Within optPBE-vdW, LiTiCoSn [F4̄3m, no. 216] (fixed LiTiRhSn cell) is found to have a maximum site-projected spin moment of 0.000 μB, a ν_VRH of 0.255, an aggregate compressional wave velocity V_P of 4.691 km s⁻¹, a S-wave velocity of the polycrystalline material of 2.690 km s⁻¹ and an elastic-constant Debye temperature T_D of 355.2 K.
Within HSE12s, La₃RuSn [Pm3̄m, no. 221] (external pressure of 4 GPa) is found to have a volume per atom of 30.0 A^3/atom.
Within SOGGA, PdNiSn [P4/nmm, no. 129] is found to have a near-Fermi-level density of states (DOS, window half-width ≈ 0.2 eV) of 0.258 states/eV per atom.
TaTi₂Se₆ [C2/m, no. 12] was studied in HSE06+D3(BJ) (remark: doubtful: it includes the strain energy of another functional's geometry), where its ΔE_f equals -1.12 eV atom⁻¹.